Calculated properties

1. CuZn(110)/1L WS2: r2SCAN+rVV10 with HSE06 band edges (remark: this method failed a lab check: a barrier's change between two contacts, against spectra) n-type SBH 0.533 eV, p-type SBH 1.534 eV
2. ZrSi2(001) [Cmcm]/BaTe2(100) [I4/mcm] stack: r2SCAN+rVV10 with HSE06 band edges (remark: this method failed a lab check: a barrier's change between two metals on one substrate) n-type SBH 1.11 eV, p-type SBH -0.03 eV
3. Au(001)/Nb2O5(100) interface: r2SCAN+rVV10 with HSE06 band edges n-type SBH 0.36 eV
4. NbAu2/Si(001) metal-semiconductor junction: r2SCAN with HSE06 band edges (remark: this method failed its lab check) n-type SBH 0.49 eV, p-type SBH 0.62 eV
5. TbAs(100) [Fm-3m]/BaZrN2(001) [P4/nmm] stack: r2SCAN+rVV10 with HSE06 band edges (remark: this method failed a lab check: a barrier's change between two metals on one substrate; 4f levels left out) n-type SBH 0.16 eV, p-type SBH 1.83 eV
6. Cu2GeTe3(010) [Imm2]/MgSiAs2(100) [I-42d] stack: r2SCAN+rVV10 with HSE06 band edges (remark: this method failed a lab check: a barrier's change between two metals on one substrate) n-type SBH 1.15 eV, p-type SBH 0.61 eV
7. W(111)/1L WSi2N4: r2SCAN+rVV10 with HSE06 band edges (remark: this method failed a lab check: a barrier's change between two contacts, against spectra) n-type SBH 0.444 eV, p-type SBH 2.25 eV
8. Pt(001)/TeO2(101) interface: r2SCAN+rVV10 with HSE06 band edges n-type SBH 2.12 eV
9. ZrB12/Si(111) metal-semiconductor junction: r2SCAN with HSE06 band edges (remark: this method failed its lab check) n-type SBH 0.31 eV, p-type SBH 0.81 eV
10. Al/ZnO(10-10) metal-semiconductor junction: r2SCAN with HSE06 band edges (remark: this method failed its lab check) n-type SBH -0.67 eV, p-type SBH 3.17 eV; vs measured: Al on ZnO: Schottky barrier for electrons 0 eV (single crystal, nonpolar face, vacuum-cleaved)
11. amorphous Ga2O3 gate dielectric on 1L WSe2: r2SCAN with hybrid band edges (remark: a learned potential made the glass; this method failed its lab check) conduction band lineup (insulator measured from the semiconductor) -0.771 eV, valence band lineup (semiconductor measured from the insulator) 3.694 eV
12. MoSi2(110) [I4/mmm]/Sr2ZnN2(001) [I4/mmm] stack: r2SCAN+rVV10 with HSE06 band edges (remark: this method failed a lab check: a barrier's change between two metals on one substrate) n-type SBH 0.74 eV, p-type SBH 0.88 eV